First-principles data

At the PBE level, SrSnO2 (Cmc21) (remark: doubtful: it includes the strain energy of another functional's geometry) shows a formation energy of -1.9 eV per atom.

At the LDA level, HgCd2S2Se (P3m1) shows a formation energy of -0.5 eV per atom.

At the PBEsol level, MnP-type palladium monosilicide shows a formation energy of -0.6 eV per atom. Measurements on it find a formation enthalpy of -54 kJ/mol.

According to MACE-MPA-0 (machine-learned potential), D03 Fe3Ga (Fm-3m, #225) has a formation energy of -0.1 eV per atom.